Calculated properties

Within r²SCAN, Ca3Pt2Ga9 (No. 71) is found to have an electrons per atom (filled shells, Pt 5d) of 9.0, a band centre from the Fermi level (filled shells, Pt 5d) of -3.71 eV, an electrons per atom (filled shells, Ga 4s) of 1.1, a band centre from the Fermi level (filled shells, Ga 4s) of -6.72 eV, an electrons per atom (filled shells, Ga 4p) of 2.4 and a band centre from the Fermi level (filled shells, Ga 4p) of -3.42 eV. Within r2SCAN+rVV10, C6H16O4SSn (No. 2) is found to have an electrons per atom (filled shells, Sn 5s) of 1.0, a band centre from the valence band top (filled shells, Sn 5s) of -5.87 eV, an electrons per atom (filled shells, Sn 5p) of 1.3, a band centre from the valence band top (filled shells, Sn 5p) of -4.23 eV, an electrons per atom (filled shells, H 1s) of 0.7 and a band centre from the valence band top (filled shells, H 1s) of -4.97 eV. Within r2SCAN+rVV10, RbMgAsS3 (P21/m) is found to have an electrons per atom (filled shells, Rb 4p) of 6.0, a band centre from the valence band top (filled shells, Rb 4p) of -10.30 eV, an electrons per atom (filled shells, As 4s) of 1.9, a band centre from the valence band top (filled shells, As 4s) of -9.59 eV, an electrons per atom (filled shells, As 4p) of 2.6 and an electrons per atom (filled shells, S 3p) of 4.9. Within r2SCAN+rVV10, In3Sb (No. 194) is found to have an electrons per atom (filled shells, In 5s) of 1.4, a band centre from the Fermi level (filled shells, In 5s) of -4.32 eV, an electrons per atom (filled shells, In 5p) of 1.6, a band centre from the Fermi level (filled shells, In 5p) of -4.11 eV, an electrons per atom (filled shells, Sb 5s) of 1.7 and a band centre from the Fermi level (filled shells, Sb 5s) of -8.67 eV. W(PO4)2 (P-3m1) was studied in r2SCAN+rVV10, where its electrons per atom (filled shells, W 5d) equals 3.1, its band centre from the valence band top (filled shells, W 5d) equals -5.81 eV, its electrons per atom (filled shells, P 3p) equals 1.1, its band centre from the valence band top (filled shells, P 3p) equals -5.42 eV, its electrons per atom (filled shells, O 2p) equals 4.9 and its band centre from the valence band top (filled shells, O 2p) equals -3.26 eV. Within r2SCAN+U, Ag3Fe(AsO4)2 (C2/m) is found to have an electrons per atom (filled shells, Ag 4d) of 9.9, a band centre from the valence band top (filled shells, Ag 4d) of -1.79 eV, an electrons per atom (filled shells, Fe 3d) of 5.6, a band centre from the valence band top (filled shells, Fe 3d) of -6.74 eV, an electrons per atom (filled shells, As 4s) of 0.5 and a band centre from the valence band top (filled shells, As 4s) of -9.75 eV. Within r2SCAN+rVV10, BaRh2Bi2 (No. 11) is found to have an electrons per atom (filled shells, Ba 5p) of 6.0, a band centre from the Fermi level (filled shells, Ba 5p) of -13.52 eV, an electrons per atom (filled shells, Rh 4d) of 8.6, a band centre from the Fermi level (filled shells, Rh 4d) of -2.06 eV, an electrons per atom (filled shells, Bi 6s) of 1.7 and a band centre from the Fermi level (filled shells, Bi 6s) of -11.23 eV. Within r²SCAN, Rb2ZnSn (Cmcm) is found to have an electrons per atom (filled shells, Rb 4p) of 6.0, a band centre from the valence band top (filled shells, Rb 4p) of -12.68 eV, an electrons per atom (filled shells, Zn 3d) of 10, a band centre from the valence band top (filled shells, Zn 3d) of -7.14 eV, an electrons per atom (filled shells, Sn 5s) of 1.7 and a band centre from the valence band top (filled shells, Sn 5s) of -6.51 eV. Fe3Co4Ga (No. 123) was studied in r²SCAN, where its electrons per atom (filled shells, Ga 4p) equals 2.9 and its band centre from the Fermi level (filled shells, Ga 4p) equals -4.14 eV. La4IrPd (P21/m) was studied in r²SCAN, where its electrons per atom (filled shells, La 5d) equals 2.2, its band centre from the Fermi level (filled shells, La 5d) equals -1.73 eV, its electrons per atom (filled shells, La 4f) equals 0.2, its band centre from the Fermi level (filled shells, La 4f) equals -1.88 eV, its electrons per atom (filled shells, Ir 5d) equals 7.9 and its band centre from the Fermi level (filled shells, Ir 5d) equals -2.73 eV. Y2Pt3CuAl4 (No. 115) was studied in r²SCAN, where its electrons per atom (filled shells, Al 3p) equals 2.3 and its band centre from the Fermi level (filled shells, Al 3p) equals -3.31 eV. LaCrTiO6 (No. 163) was studied in r2SCAN+U, where its electrons per atom (filled shells, La 5d) equals 1.0, its band centre from the valence band top (filled shells, La 5d) equals -3.35 eV, its electrons per atom (filled shells, La 4f) equals 0.2, its band centre from the valence band top (filled shells, La 4f) equals -2.25 eV, its electrons per atom (filled shells, Cr 3d) equals 3.8 and its band centre from the valence band top (filled shells, Cr 3d) equals -3.98 eV.